First-principles data

[r²SCAN] In6GaP2Sb5 (space group R3m), at 3 GPa: theoretical bandgap = 0.0 eV
[PBEsol] rhombohedral C5 Ta3 W2 (space group R3̄m), on the lattice of W2Zr3C5: theoretical bandgap = 0.0 eV
[PBEsol] cubic Pd3 W1 (space group Pm3̄n): lowest q = 0 optical phonon frequency ν_opt (minus sign if imaginary) = 67.18 cm^-1
[r²SCAN] rhombohedral Rh1 Ta1 (space group R3̄m): volume = 16 Å^3/atom
[LDA] rhombohedral Hg5 S1 Se1 Te3 (space group R3m) (remark: doubtful: it includes the strain energy of another functional's geometry): enthalpy of formation = -0.1 eV/atom
[MS-PBEl] rhombohedral Al6 Co1 (space group R3̄m), spins alternating (0001) planes (remark: doubtful: it includes the strain energy of another functional's geometry): relative energy (reference: run with ferromagnetic initial moments) = 22.83 meV per Co atom
[LDA] rhombohedral C2 Ca1 O6 Sn1 (space group R3̄) (remark: doubtful: it includes the strain energy of another functional's geometry): enthalpy of formation = -2.0 eV/atom
[LDA] tetragonal Ag1 Al2 Li1 Se4 (space group I4̄): theoretical minimum vertical band gap = 1.906 eV
[PBEsol] Zr2WTi2C5 (space group R-3m), R-3m order with 0% unlike pairs: near-Fermi-level density of states (DOS, window half-width ≈ 0.4 eV) = 0.249 states/eV per atom
[PBEsol] cubic Rb3 S4 Ta1 (space group I4̄3m), on the lattice of Rb3TaSe4: reciprocal of the direction-averaged inverse hole effective mass = 1.678 m_0
[sX-LDA] hcp Ru (space group P63/mmc): near-Fermi-level density of states (DOS, window half-width ≈ 0.2 eV) = 0.659 states/eV per atom, Fermi-surface average of v_F = 8.859 10⁵ m/s
[HSE06] monoclinic N3 Nb1 Sr2 (space group C2/c): theoretical bandgap = 3.4 eV
[PBEsol] Hf₂CS MAX phase (space group P6₃/mmc): near-Fermi-level density of states (DOS, window half-width ≈ 0.2 eV) = 0.173 states/eV per atom, VRH shear modulus G = 137.5 GPa, Young's modulus E in the Hill approximation = 333.9 GPa, second-order elastic constant C11 = 350.0 GPa, second-order elastic constant C12 = 98.18 GPa, second-order elastic constant C13 = 124.7 GPa
[LDA] orthorhombic selenium (space group C222₁), -0.5% uniaxial strain along [100]: theoretical bandgap = 0.6 eV [expt.: unstrained Se (hexagonal, P3121): band gap = 1.74 eV (300 K, direct)]
[LDA] tetragonal phosphorus pentachloride (space group P4/nmm): theoretical bandgap = 1.0 eV
[LDA] HgSiCl6 (space group R-3): conduction-band effective mass = 0.47 m_0
[PBEsol] tetragonal Mo8 V1 (space group I4/mmm), +0.8% biaxial strain in the (001) plane: volume = 15 Å^3/atom
[mBJ] rhombohedral Ge1 In2 O6 Zn1 (space group R3): reciprocal of the direction-averaged inverse hole effective mass = 2.082 m_0
[GAM] tetragonal Co1 Ge2 Mn1 Y1 (space group I4̄m2): net magnetic moment μ = 0.9 μ_B/atom
[HSE06] tetragonal Ga2 Ir3 V1 (space group P4/mmm), at 5 GPa: theoretical bandgap = 0.0 eV
[MACE-MPA-0+D3(BJ) (machine-learned potential)] triclinic In2 O11 Si3 Sn1 (space group P1): enthalpy of formation = -2.3 eV/atom
[PET-OMAD-S (machine-learned potential)] Y3ScO6 (space group R-3), +2.25% biaxial strain in the (10-10) plane: strain energy E_s = 11.01 meV per atom, average in-plane normal stress (+ tensile, − compressive) = 5.557 GPa
[B3LYP] hexagonal C2 Si1 Ti1 (space group P6₃mc), on the lattice of HfSiC2: theoretical bandgap = 2.5 eV
[LDA] monoclinic Ag1 Cl1 Ga2 S3 (space group Cm): volume = 22 Å^3/atom
[PBEsol] Cr1 O6 W1, 2D slab (remark: doubtful): electron affinity χ = 8.1 eV
[rSCAN] monoclinic tin(II) sulfide (space group P2₁/m), +2% biaxial strain in the (001) plane, other dimensions held: reciprocal of the direction-averaged inverse hole effective mass = 0.214 m_0 [expt.: unstrained SnS (orthorhombic, Pnma): hole mass = 0.95 m_e (density-of-states)]
[SevenNet-0 (machine-learned potential)] tetragonal Cs2 F1 H4 In1 (space group P4/mmm): enthalpy of formation = -0.7 eV/atom
[HSE06] LaYSiN2O2 (space group P3m1): conduction-band effective mass = 0.49 m_0
[AM05] orthorhombic Nb3 Pt8 W1 (space group Immm) (remark: doubtful: it includes the strain energy of another functional's geometry): enthalpy of formation = -0.6 eV/atom
[HSE06] K2MnGeF6 (space group R-3), +1% biaxial strain in the (0001) plane: strain along the (0001) plane normal = -1.104 %
[r²SCAN] tetragonal Ir6 Mn1 Ta1 (space group P4/mmm), spins parallel: net magnetic moment μ = 0.4 μ_B/atom
[PBEsol] tetragonal Ga2 Nb3 (space group P4/mbm): near-Fermi-level density of states (DOS, window half-width ≈ 0.2 eV) = 0.399 states/eV per atom